compound, case, functional, remark, result
oxygen interstitial (O_i) in amorphous In-Zn oxide with In:Zn = 2:1, averaged over sites, DD-PBE0 + transition-state theory with r²SCAN prefactors, a learned potential made the glass; not checked against measurements; it may sooner change its charge at most sites; a lower hop is often missed, "log₁₀ of the minimum-barrier O–O bond-hopping rate to another pair of O (per s), charge 0, at 100 °C -5.7; log₁₀ of the minimum-barrier O–O bond-hopping rate to another pair of O (per s), charge 0, at 250 °C -0.2; log₁₀ of the minimum-barrier O–O bond-hopping rate to another pair of O (per s), charge 0, at 400 °C 2.8"
one F atom replacing one O atom in a-InGaZnO₄ at a reduced density of 4.75 g/cm³, averaged over sites, DD-PBE0 + transition-state theory with r²SCAN prefactors, a learned potential made the glass; not checked against measurements; a lower hop is often missed; one hop doesn't show how mobile it is, "log10 Γ for the lowest-barrier hop of F to another site, Γ in s⁻¹, q = +1, 100 °C -9.3; log10 Γ for the lowest-barrier hop of F to another site, Γ in s⁻¹, q = +1, 250 °C -2.8; log10 Γ for the lowest-barrier hop of F to another site, Γ in s⁻¹, q = +1, 400 °C 0.8"
hydrogen interstitial (H_i) in amorphous Sn-Zn oxide with Sn:Zn = 2:1, averaged over sites, HISS + transition-state theory with r²SCAN prefactors, a learned potential made the glass; not checked against measurements, "base-10 logarithm of the transition-state-theory rate (per second) of the lowest-barrier proton migration step to another O, q = +1, 100 °C 5.1; base-10 logarithm of the transition-state-theory rate (per second) of the lowest-barrier proton migration step to another O, q = +1, 250 °C 7.4; base-10 logarithm of the transition-state-theory rate (per second) of the lowest-barrier proton migration step to another O, q = +1, 400 °C 8.6"
oxygen interstitial (O_i) in amorphous Ga-Zn oxide with Ga:Zn = 1:2, averaged over sites, HSE06 (relaxed in HSE06) + transition-state theory with r²SCAN prefactors, a learned potential made the glass; not checked against measurements; it may sooner change its charge at some sites; a lower hop is often missed, "log10 ν for the lowest-barrier move of the extra oxide ion, ν in s⁻¹, q = -2, at 100 °C 1.8; log10 ν for the lowest-barrier move of the extra oxide ion, ν in s⁻¹, q = -2, at 250 °C 5.0; log10 ν for the lowest-barrier move of the extra oxide ion, ν in s⁻¹, q = -2, at 400 °C 6.8"
oxygen interstitial (O_i) in amorphous In-Zn oxide with In:Zn = 1:1, averaged over sites, r²SCAN + transition-state theory, a learned potential made the glass; not checked against measurements; it may sooner change its charge at most sites; a lower hop is often missed, "log10 ν for the lowest-barrier move of the extra oxide ion, ν in s⁻¹, q = -2, at 100 °C 2.7; log10 ν for the lowest-barrier move of the extra oxide ion, ν in s⁻¹, q = -2, at 250 °C 5.6; log10 ν for the lowest-barrier move of the extra oxide ion, ν in s⁻¹, q = -2, at 400 °C 7.2"
chlorine substituting for oxygen in amorphous indium gallium oxide with In:Ga = 3:1, averaged over sites, HISS + transition-state theory with r²SCAN prefactors, a learned potential made the glass; not checked against measurements; a lower hop is often missed; one hop doesn't show how mobile it is, "log10 Γ for the lowest-barrier hop of Cl to another site, Γ in s⁻¹, q = +1, 100 °C -5.5; log10 Γ for the lowest-barrier hop of Cl to another site, Γ in s⁻¹, q = +1, 250 °C -0.3; log10 Γ for the lowest-barrier hop of Cl to another site, Γ in s⁻¹, q = +1, 400 °C 2.6"
hydrogen interstitial (H_i) in amorphous In-La oxide with In:La = 5:1, averaged over sites, DD-PBE0 + transition-state theory with r²SCAN prefactors, a learned potential made the glass; not checked against measurements; a larger cell would probably lower r2SCAN's barrier at some sites, "log10 hopping rate [s⁻¹], metal-bound H to OH, lowest-E_a hop, charge state -1, 100 °C -0.8; log10 hopping rate [s⁻¹], metal-bound H to OH, lowest-E_a hop, charge state -1, 250 °C 3.1; log10 hopping rate [s⁻¹], metal-bound H to OH, lowest-E_a hop, charge state -1, 400 °C 5.3"
Cl on O's site in amorphous In-Ga-Zn oxide (In:Ga:Zn = 2:1:1), mean over sites, HISS + transition-state theory with r²SCAN prefactors, a learned potential made the glass; not checked against measurements; a lower hop is often missed; one hop doesn't show how mobile it is, "log10 Γ for the lowest-barrier hop of Cl to another site, Γ in s⁻¹, q = +1, 100 °C -11.6; log10 Γ for the lowest-barrier hop of Cl to another site, Γ in s⁻¹, q = +1, 250 °C -4.6; log10 Γ for the lowest-barrier hop of Cl to another site, Γ in s⁻¹, q = +1, 400 °C -0.7"